Crystal & Space group & System & Method & Remark & Result \\
\hline
initially unpassivated aluminum (111) surface with chlorine adsorbed to an areal density of 7.3 atoms/nm² & - & lateral cell area of 0.83 nm² & r2SCAN+rVV10 & a rebuilt layer, which a real surface needn't reach & mean QTAIM (Bader) atomic charge in the starting surface, surface Al subsequently bonded to 1 added Cl 0.01 e; Q_Bader (mean, after modification) of surface Al bonded to 1 added Cl 0.37 e; average backbond length to Al before the modification for surface Al bound to 1 of the added Cl (intact backbonds only) 2.835 Å; mean Al–Al back-bond length after modification, intact back bonds of surface Al bonded to 1 added Cl 2.831 Å \\
Rh(cyclo[C(CH2)CHCHCHCH])(chd)* dissociation on Rh(111) (forming Rh(chd)* + cyclo[C(CH2)CHCHCHCH]*) & - & chd: 1,3-cyclohexadiene & optB88-vdW//rev-vdW-DF2 & the same calculation in rev-vdW-DF2 missed its lab check; no saddle, as the path falls straight to the products & activation energy along the proposed path, from the adsorbed reactant 0.21 eV \\
gas-phase reaction GeCl3(NHtBu) → GeCl3(NH2) + Me2C=CH2 & - & - & ωB97M(2)//PBE0-D3(BJ) & not checked against measurements & ΔH‡ (298 K), one step 270.7 kJ mol⁻¹ \\
gas-phase reaction Ru(CH2CHCHCH2)(PhEt) → Ru(PhEt) + CH2CHCHCH2 & - & PhEt: ethylbenzene & rev-vdW-DF2//PBE0-D3(BJ) & not checked against measurements & reaction enthalpy at 298 K 372.2 kJ mol⁻¹ \\
amorphous mixed oxide of indium, gallium and zinc in the atomic proportions 4:2:3 & - & O atom (neighbours Zn at 1.93 Å (which has 4 O), Zn at 2.02 Å (4 O), In at 2.06 Å (5 O)), sample 1, generated by quenching, no defect introduced, smeared by 1 eV, energy axis anchored to the peak position measured for ZnO & r2SCAN with half a core hole & not checked against measurements; a learned potential made the glass & cross section at the 1st of 3 maxima in the O K-edge NEXAFS spectrum 1.01 Mb; O K-edge absorption cross section at the 2nd of 3 peaks 0.67 Mb; O K-edge absorption cross section at the 3rd of 3 peaks 0.47 Mb \\
gas-phase reaction RuCpEt(CO)2 + H2 → RuCpH(CO)2 + C2H6 & - & - & r2SCAN-D4//PBE0-D3(BJ) & not checked against measurements & reaction enthalpy at 298 K -76.8 kJ mol⁻¹ \\
amorphous mixed oxide of indium, gallium and zinc in the atomic proportions 2:1:3 & - & O atom (bonded to 1 In, 1 Ga and 1 Zn; 3.30 Å from the defect) at an O vacancy holding one H (charge -1; as H on metal; the missing O was bonded to 1 In and 2 Zn; nearest metals Zn at 1.9 Å, Zn at 2.2 Å, In at 2.4 Å, In at 2.8 Å and Zn at 3.1 Å) & LAK on r2SCAN geometries & such values missed their lab check; a learned potential made the glass; it may ionize in a larger cell; metals trap two of the electrons, and in HSE06 such forms are almost never as stable as charge +1; the sign means little, as η is near 1 & nuclear quadrupole coupling constant C_Q of ¹⁷O 4.12 MHz \\
monoclinic HfO2 & P21/c & Sn on Hf's site next to interstitial H, charge 0, spin 1/2, about C1 symmetry, nucleus: O with 3 Hf at 2.12 to 2.22 Å and 1 Sn at 2.34 Å, 2.34 Å from the atom with the most spin & DD-PBE0 on HSE06 geometries & this charge is never the stable one & isotropic ¹⁷O hyperfine constant A_iso -48.5 MHz; oxygen-17 anisotropic hyperfine constant b, defined by A∥ = a + 2b -8.18 MHz; CQ(¹⁷O) -0.76 MHz; integrated spin magnetization in the atom's Voronoi volume 0.064 electrons \\
Ta in place of Hf at the 180° domain wall on (100) in polar orthorhombic (Pca21) Hf0.5Zr0.5O2 & - & with the tetragonal pattern reversed and the polar layers in register, cations ordered in planes that alternate along c, charge +1, defect at (0, 0, 0) of the non-polar parent's cell, one defect per 51 Å² of wall & HSE06 on r2SCAN+rVV10 geometries & not checked against measurements; uncorrected for its images' field, which can attract the wall & defect-to-DW binding energy (positive means attraction) 0.084 eV; defect energy offset between the two domains, magnitude 0.007 eV \\
gas-phase dissociation In(OiPr)2⁻ → In(OiPr) + OiPr⁻ & - & - & ωB97M-V//ωB97X-D3(BJ) & not checked against measurements & ΔE_diss(0 K) 2.13 eV \\
SiI3N(C(CH3)(NCH(CH3)2))(CH(CH3)2)* decomposition to SiI3* and iPr-amd* on CoSi(100) with Co/Si termination & - & iPr-amd: N,N'-diisopropylacetamidinate & optB88-vdW//rev-vdW-DF2 & not checked against measurements; an adsorbate has partly split; a lower, chelated state may have been missed & ΔEr (each adsorbed species calculated separately) -1.54 eV \\
LuAuAl & P-62m, No. 189 & - & r2SCAN & - & unit cell dimension a 7.115 Å; c lattice constant 4.064 Å \\